First-principles data

reactant complex of the gas-phase ligand exchange Ta((CH3)3CN)(N(CH3)2)3 + Al(CH3)3 → Ta((CH3)3CN)(N(CH3)2)2(CH3) + Al(N(CH3)2)(CH3)2, S = 0 | ωB97X-D3(BJ) | d(Ta–N) for the bond broken by the reaction: 2.13 Å | MBO(Ta–N) for the bond broken during the reaction: 0.65 | d(Al–C) for the bond broken by the reaction: 1.99 Å | MBO(Al–C) for the bond broken during the reaction: 1.04 | Ta-C internuclear distance for the bond formed in going from reactants to products: 3.51 Å | Mayer bond order of the new Ta–C bond made by the reaction: 0.09